| Compound | Case | Functional | Remark | Result |
|---|---|---|---|---|
| formation of SiClN(C(CH<sub>3</sub>)(NCH(CH<sub>3</sub>)<sub>2</sub>))(CH(CH<sub>3</sub>)<sub>2</sub>)* and Cl* from SiCl<sub>2</sub>N(C(CH<sub>3</sub>)(NCH(CH<sub>3</sub>)<sub>2</sub>))(CH(CH<sub>3</sub>)<sub>2</sub>)* on the CoSi(100) surface terminated by Co and Si atoms | - | harmonic transition-state theory on optB88-vdW//rev-vdW-DF2 | the same calculation in rev-vdW-DF2 missed its lab check on barriers | log10(k<sub>1</sub>/s⁻¹), forward step, T = 200 °C 7.7; log10(k<sub>1</sub>/s⁻¹), forward step, T = 300 °C 8.6; log10(k<sub>1</sub>/s⁻¹), forward step, T = 400 °C 9.2; log10 of the backward rate constant in site⁻¹ s⁻¹ at 300 °C and unit coverages 9.9 |
| the reaction CHCHCHCCHO* + O* → CCHCHCCHO* + OH* on Ir(111) | - | harmonic transition-state theory on optB88-vdW//rev-vdW-DF2 | the same calculation in rev-vdW-DF2 missed its lab check on barriers | lg(k<sub>f</sub>/s⁻¹) at 200 °C, site-normalised, unit coverages -1.2; lg(k<sub>f</sub>/s⁻¹) at 300 °C, site-normalised, unit coverages 1.3; lg(k<sub>f</sub>/s⁻¹) at 400 °C, site-normalised, unit coverages 3.1; log10 of the backward rate constant in site⁻¹ s⁻¹ at 300 °C and unit coverages 3.7 |
| reaction Rh(acac)(cod)* → Rh(acac)* + cod* on Rh(111) precovered with 10.2 Si per nm² | 1.57 nm² cell, acac: acetylacetonate, cod: 1,5-cyclooctadiene | harmonic transition-state theory on RPBE//rev-vdW-DF2 | a bond is so stretched that an adsorbate may be little more than its pieces; an adsorbed state may be short-lived; the barrier may be far too high, as the path may not begin at the reactant's lowest pose; the surface itself rearranges; only an estimate, as no saddle converged; may be too fast, as any rise to the separated fragments isn't counted | log10(k<sub>1</sub>/s⁻¹), forward step, T = 200 °C -5.0; log10(k<sub>1</sub>/s⁻¹), forward step, T = 300 °C -1.7; log10(k<sub>1</sub>/s⁻¹), forward step, T = 400 °C 0.6 |
| cyclo[CCCHCHCH]_ad → CCHCHCHC_ad on the (10-11) surface of Ru | - | harmonic transition-state theory on r2SCAN+rVV10//rev-vdW-DF2 | the same calculation in rev-vdW-DF2 missed its lab check on barriers; no saddle, as the path falls straight to the products | log10(k<sub>1</sub>/s⁻¹), forward step, T = 200 °C 6.0; log10(k<sub>1</sub>/s⁻¹), forward step, T = 300 °C 7.4; log10(k<sub>1</sub>/s⁻¹), forward step, T = 400 °C 8.4; log₁₀ of the backward rate constant k<sub>b</sub> (s⁻¹) at 300 °C -2.8 |
| WCl<sub>5</sub>_ads + AlH<sub>2</sub>_ads → WCl<sub>4</sub>_ads + AlH<sub>2</sub>Cl_ads over W(110) | - | harmonic transition-state theory on rev-vdW-DF2 | this method missed its lab check on barriers; the barrier may be far too high, as the path may not begin at the reactant's lowest pose; only an estimate, as no saddle converged | lg(k<sub>f</sub>/s⁻¹) at 200 °C, site-normalised, unit coverages 5.9; lg(k<sub>f</sub>/s⁻¹) at 300 °C, site-normalised, unit coverages 7.2; lg(k<sub>f</sub>/s⁻¹) at 400 °C, site-normalised, unit coverages 8.0; log10 of the backward rate constant in site⁻¹ s⁻¹ at 300 °C and unit coverages -0.6 |
| formation of 2 N* from surface-bound N<sub>2</sub> on the (110) facet of Mo with CN already adsorbed at an areal density of 5.3 nm⁻² | 1.12 nm² cell | harmonic transition-state theory on rev-vdW-DF2 | this method missed its lab check on clean surfaces' barriers; the layer rearranges into a higher form than its reference, and a lower one may exist | log10(k<sub>1</sub>/s⁻¹), forward step, T = 200 °C 4.9; log10(k<sub>1</sub>/s⁻¹), forward step, T = 300 °C 6.3; log10(k<sub>1</sub>/s⁻¹), forward step, T = 400 °C 7.3; log10 of the backward rate constant in site⁻¹ s⁻¹ at 300 °C and unit coverages -11.6 |
| formation of Al(CH<sub>3</sub>CH(CH<sub>2</sub>)CH<sub>3</sub>)3F* and TiF<sub>3</sub>* from Al(CH<sub>3</sub>CH(CH<sub>2</sub>)CH<sub>3</sub>)3* and TiF<sub>4</sub>* on the Al termination of Al<sub>3</sub>Ti(110) | - | harmonic transition-state theory on RPBE//rev-vdW-DF2 | the saddle is only one stage's, and another may be higher; DFT didn't follow the whole path | lg(k<sub>f</sub>/s⁻¹) at 200 °C, site-normalised, unit coverages 1.2; lg(k<sub>f</sub>/s⁻¹) at 300 °C, site-normalised, unit coverages 3.3; lg(k<sub>f</sub>/s⁻¹) at 400 °C, site-normalised, unit coverages 4.8; log10 of the backward rate constant in site⁻¹ s⁻¹ at 300 °C and unit coverages 3.0 |
| cleavage of iodine from surface-bound MoO<sub>2</sub>I, with MoO<sub>2</sub> and I both staying adsorbed, on tetragonal MoSi<sub>2</sub>(112) terminated by silicon | - | harmonic transition-state theory on r2SCAN+rVV10//rev-vdW-DF2 | the same calculation in rev-vdW-DF2 missed its lab check on barriers; the surface itself rearranges | log10(k<sub>1</sub>/s⁻¹), forward step, T = 200 °C 11.4; log10(k<sub>1</sub>/s⁻¹), forward step, T = 300 °C 11.6; log10(k<sub>1</sub>/s⁻¹), forward step, T = 400 °C 11.7; log10 of the backward rate constant in site⁻¹ s⁻¹ at 300 °C and unit coverages 9.6 |
| SiI<sub>3</sub>CH<sub>2</sub>CHCH<sub>2</sub>(ads) → CH<sub>2</sub>CHCH<sub>2</sub>(ads) + SiI<sub>3</sub>(ads) on NiSi<sub>2</sub>(111) with Si termination | - | harmonic transition-state theory on RPBE//rev-vdW-DF2 | only an estimate, as no saddle converged; the reactant is unbound in this method, so this means little | log10(k<sub>1</sub>/s⁻¹), forward step, T = 200 °C 4.5; log10(k<sub>1</sub>/s⁻¹), forward step, T = 300 °C 6.3; log10(k<sub>1</sub>/s⁻¹), forward step, T = 400 °C 7.6 |
| dissociation of adsorbed CH<sub>2</sub>N into adsorbed HCN and an adsorbed H atom on Si-terminated PtSi(011) (axes b < a < c) | - | harmonic transition-state theory on optB88-vdW//rev-vdW-DF2 | the same calculation in rev-vdW-DF2 missed its lab check on barriers | log10(k<sub>1</sub>/s⁻¹), forward step, T = 200 °C 2.3; log10(k<sub>1</sub>/s⁻¹), forward step, T = 300 °C 4.2; log10(k<sub>1</sub>/s⁻¹), forward step, T = 400 °C 5.5; log10 of the backward rate constant in site⁻¹ s⁻¹ at 300 °C and unit coverages 5.8 |
| surface decomposition of Nb(CH<sub>3</sub>)Cl<sub>2</sub>* to Nb(CH<sub>3</sub>)Cl* + Cl* on the Si termination of NbSi<sub>2</sub>(10-12) | - | harmonic transition-state theory on r2SCAN+rVV10//rev-vdW-DF2 | the same calculation in rev-vdW-DF2 missed its lab check on barriers; the surface itself rearranges | log10(k<sub>1</sub>/s⁻¹), forward step, T = 200 °C 5.5; log10(k<sub>1</sub>/s⁻¹), forward step, T = 300 °C 6.9; log10(k<sub>1</sub>/s⁻¹), forward step, T = 400 °C 7.8 |
| CH<sub>3</sub>N(CH)CH<sub>2</sub>CN(CH)CH<sub>3</sub>* → CH<sub>3</sub>N(CH)CCH<sub>2</sub>* + CH<sub>3</sub>NCH* on Al/Co-terminated CoAl(110) | - | harmonic transition-state theory on RPBE//rev-vdW-DF2 | - | log10(k<sub>1</sub>/s⁻¹), forward step, T = 200 °C 8.2; log10(k<sub>1</sub>/s⁻¹), forward step, T = 300 °C 9.0; log10(k<sub>1</sub>/s⁻¹), forward step, T = 400 °C 9.6; log10 of the backward rate constant in site⁻¹ s⁻¹ at 300 °C and unit coverages -1.6 |
| SiCl(CH<sub>3</sub>)<sub>3</sub>* → SiCl(CH<sub>3</sub>)<sub>2</sub>* + CH<sub>3</sub>* on Co(0001) | - | harmonic transition-state theory on optB88-vdW//rev-vdW-DF2 | the same calculation in rev-vdW-DF2 missed its lab check on barriers; the path may rise further; only an estimate, as no saddle converged; further bonds break past the saddle | log10(k<sub>1</sub>/s⁻¹), forward step, T = 200 °C 0.4; log10(k<sub>1</sub>/s⁻¹), forward step, T = 300 °C 2.4; log10(k<sub>1</sub>/s⁻¹), forward step, T = 400 °C 3.8; log10 of the backward rate constant in site⁻¹ s⁻¹ at 300 °C and unit coverages -0.6; log10 of the fraction of gas-phase collisions with the surface that lead to reaction at 300 °C -8.2 |
| reaction cyclo[CCCHCHCHCH]* → CCHCHCHCHC* on Si-terminated TiSi(210) (axes b < c < a) | - | harmonic transition-state theory on r2SCAN+rVV10//rev-vdW-DF2 | the same calculation in rev-vdW-DF2 missed its lab check on barriers | log10(k<sub>1</sub>/s⁻¹), forward step, T = 200 °C 1.2; log10(k<sub>1</sub>/s⁻¹), forward step, T = 300 °C 3.3; log10(k<sub>1</sub>/s⁻¹), forward step, T = 400 °C 4.8; log₁₀ of the backward rate constant k<sub>b</sub> (s⁻¹) at 300 °C 2.8 |
| surface decomposition of CNH* to CN* + H* on the Si termination of Mo<sub>3</sub>Si(110) | - | harmonic transition-state theory on rev-vdW-DF2 | this method missed its lab check on barriers | log10(k<sub>1</sub>/s⁻¹), forward step, T = 200 °C 3.5; log10(k<sub>1</sub>/s⁻¹), forward step, T = 300 °C 5.0; log10(k<sub>1</sub>/s⁻¹), forward step, T = 400 °C 6.0; log10 of the backward rate constant in site⁻¹ s⁻¹ at 300 °C and unit coverages 9.0 |
| reaction Al(CH3)2(Cp)* → Al(CH3)2* + (Cp)* on Al-terminated Al3Ta(110) | - | harmonic transition-state theory on optB88-vdW//rev-vdW-DF2 | the same calculation in rev-vdW-DF2 missed its lab check on barriers; the barrier may be far too high, as the path may not begin at the reactant's lowest pose | log10(k<sub>1</sub>/s⁻¹), forward step, T = 200 °C 9.9; log10(k<sub>1</sub>/s⁻¹), forward step, T = 300 °C 10.5; log10(k<sub>1</sub>/s⁻¹), forward step, T = 400 °C 11.0; log10 of the backward rate constant in site⁻¹ s⁻¹ at 300 °C and unit coverages 9.0; log10 of the fraction of gas-phase collisions with the surface that lead to reaction at 300 °C 0.0 |
| the reaction AlH(CH3)2Cl* → AlH(CH3)2* + Cl* on Al-terminated RuAl(100) | - | harmonic transition-state theory on optB88-vdW//rev-vdW-DF2 | the same calculation in rev-vdW-DF2 missed its lab check on barriers | log10(k<sub>1</sub>/s⁻¹), forward step, T = 200 °C 11.7; log10(k<sub>1</sub>/s⁻¹), forward step, T = 300 °C 11.9; log10(k<sub>1</sub>/s⁻¹), forward step, T = 400 °C 12.0; log10 of the backward rate constant in site⁻¹ s⁻¹ at 300 °C and unit coverages 11.2 |
| reaction Al(dmap)Cl* → AlCl* + dmap* on Al/Ni-terminated NiAl(110) | dmap: 1-dimethylamino-2-propoxide | harmonic transition-state theory on optB88-vdW//rev-vdW-DF2 | the same calculation in rev-vdW-DF2 missed its lab check on barriers; DFT didn't follow the whole path | log10(k<sub>1</sub>/s⁻¹), forward step, T = 200 °C 0.6; log10(k<sub>1</sub>/s⁻¹), forward step, T = 300 °C 2.8; log10(k<sub>1</sub>/s⁻¹), forward step, T = 400 °C 4.3; log10 of the backward rate constant in site⁻¹ s⁻¹ at 300 °C and unit coverages 11.4 |
| CH<sub>3</sub>CH(CH<sub>3</sub>)NC(CH<sub>2</sub>)NCH(CH<sub>3</sub>)CH<sub>3</sub>(ads) → CH<sub>3</sub>CH(CH<sub>3</sub>)NCCH<sub>2</sub>(ads) + CH<sub>3</sub>CH(CH<sub>3</sub>)N(ads) on CoSi<sub>2</sub>(111) with Si termination | - | harmonic transition-state theory on r2SCAN+rVV10//rev-vdW-DF2 | the same calculation in rev-vdW-DF2 missed its lab check on barriers | log10(k<sub>1</sub>/s⁻¹), forward step, T = 200 °C 4.9; log10(k<sub>1</sub>/s⁻¹), forward step, T = 300 °C 6.5; log10(k<sub>1</sub>/s⁻¹), forward step, T = 400 °C 7.6; log10 of the backward rate constant in site⁻¹ s⁻¹ at 300 °C and unit coverages 3.1 |
| reaction NH* + O* → OH* + N* on N-terminated ε-TaN(10-11) | - | harmonic transition-state theory on r2SCAN+rVV10//rev-vdW-DF2 | the same calculation in rev-vdW-DF2 missed its lab check on barriers; a much lower path may exist | lg(k<sub>f</sub>/s⁻¹) at 200 °C, site-normalised, unit coverages -8.8; lg(k<sub>f</sub>/s⁻¹) at 300 °C, site-normalised, unit coverages -5.0; lg(k<sub>f</sub>/s⁻¹) at 400 °C, site-normalised, unit coverages -2.4; log10 of the backward rate constant in site⁻¹ s⁻¹ at 300 °C and unit coverages 4.6 |
| CHNH* → CNH* + H* on Ni(111) | - | harmonic transition-state theory on RPBE//rev-vdW-DF2 | - | log10(k<sub>1</sub>/s⁻¹), forward step, T = 200 °C 8.5; log10(k<sub>1</sub>/s⁻¹), forward step, T = 300 °C 9.5; log10(k<sub>1</sub>/s⁻¹), forward step, T = 400 °C 10.2; log10 of the backward rate constant in site⁻¹ s⁻¹ at 300 °C and unit coverages 4.2 |
| the reaction chd* → cyclo[CH2CHCHCHCHCH]* + H* on Mo/N-terminated β-Mo2N(001) | chd: 1,3-cyclohexadiene | harmonic transition-state theory on RPBE//rev-vdW-DF2 | - | log10(k<sub>1</sub>/s⁻¹), forward step, T = 200 °C 6.3; log10(k<sub>1</sub>/s⁻¹), forward step, T = 300 °C 7.5; log10(k<sub>1</sub>/s⁻¹), forward step, T = 400 °C 8.4; log10 of the backward rate constant in site⁻¹ s⁻¹ at 300 °C and unit coverages 5.1; log10 of the fraction of gas-phase collisions with the surface that lead to reaction at 300 °C -1.7 |